Crystal, Space group, System, Method, Remark, Result
Ba5Si2N6, P2_12_12_1, "Si_N, Wyckoff site 4a, x = 0.14, y = 0.56, z = 0.56", r2SCAN with HSE06 band edges, further charges may be stable, number of unpaired electrons in the +3 charge state 2; number of unpaired electrons in the +2 charge state 1; number of unpaired electrons in the +1 charge state 0.00; number of unpaired electrons in the -1 charge state 0.00
Ag3CuO2, R-3m, "(10-11) surface, ending in half a plane of Ag over O, from the bulk band edges", DFT (r2SCAN), -, electron affinity 5.2 eV
AuAsO4(11-1) surface, C2/c, "terminated by O (out of AsO2) over AsO (out of AsO2) and O, from the bulk band edges", DFT (r2SCAN), -, electron affinity 5.6 eV
Co3Ge4(100) surface, C2/m, terminated by a half layer of Co over Ge, DFT (r2SCAN), -, WF 4.6 eV
β-K2CO3, C2/c, "Na_K, Wyckoff site 4a, x = 0, y = 0, z = 0", r2SCAN with HSE06 band edges, -, number of unpaired electrons in the +1 charge state 1; number of unpaired electrons in the 0 charge state 0.00
V2Sr2O7, C2/m, La_Sr, hybrid DFT (HSE06), -, (0/+) level relative to the valence band maximum 4.22 eV; (0/+) level's depth below the conduction band minimum 0.67 eV
VSbO4(110) surface, I4_1md, "terminated by 2 O over VSb, from the bulk band edges", DFT (r2SCAN), -, VBM depth below vacuum 6.0 eV
HfBa2Se2S2, I4/mmm, Al_Hf, r2SCAN+rVV10 with HSE06 band edges, further charges may be stable, zero-phonon transition energy for electron capture by the q = 0 defect 0.99 eV; Franck-Condon shift d_FC for capture of an electron by a center of charge 0 0.56 eV; average vibrational quantum for electron capture by a centre of charge 0 23 meV; lower-bound estimate of the Huang–Rhys parameter S for electron trapping in charge state 0 24.4; classical electron capture barrier ΔE_b (initial charge 0) 0.08 eV; vertical emission energy for radiative electron capture by the 0 state 0.43 eV
Ga2Mn3Ho3Si(11-20) surface, P-62m, terminated by 2 Mn over Ga2Si, DFT (r2SCAN), -, WF 4.0 eV
Sr4Se3S, P4/mmm, self-localized electron, r2SCAN+rVV10, no self-trapped carrier was found, polaron stabilization energy 0.00 eV
matsubaraite (Ti5Sr4Si4O22), C2/m, "(20-1) face, terminated by a half layer of O over TiO2, from the bulk band edges", DFT (r2SCAN), -, VBM depth below vacuum 7.8 eV
AlIn2As3(001) surface, I-4m2, "terminated by a half layer of In over As and Al, from the bulk band edges", hybrid DFT (HSE06), -, electron affinity 3.8 eV
SrZr4As6O24, R-3, "F_O, 18f site at (0.08, 0.22, 0.7), most favorable growth conditions for the defect", r2SCAN with HSE06 band edges, -, charge-state +1 formation energy (E_F at the VB maximum) -2.09 eV; charge-state -1 formation energy (E_F at the VB maximum) 3.96 eV
Heusler ZnCo2Ge(100) surface, -, terminated by a half layer of ZnGe over 2 Co, DFT (r2SCAN), -, WF 4.3 eV
C10H12MnN2O6(110) surface, C2/c, "terminated by H (out of NH2) over H (out of CH), H (out of OH), C (out of C2H), C, H, H, CH (out of C2H), O (out of OH), C (out of CH), NH (out of NH2) and CO, from the bulk band edges", hybrid DFT (HSE06), -, electron affinity 0.4 eV
Mn2BaP2(001) surface, I4/mmm, terminated by a half layer of Ba over P, DFT (r2SCAN), "The ionisation energy lies outside the usual range, so it may be wrong", surface energy per unit area 0.7 J m⁻²